rock-salt KF(100)/orthorhombic Rb2S3(110) heterostructure, fit 2; r2SCAN+rVV10 with HSE06 band edges; VBM of KF relative to Rb2S3 -3.79 eV; CBM of KF relative to Rb2S3 2.21 eV
cubic Ge(100)/cubic BaSnO3(100) heterostructure; r2SCAN+rVV10 with HSE06 band edges; VBM of Ge relative to BaSnO3 2.83 eV; CBM of Ge relative to BaSnO3 0.917 eV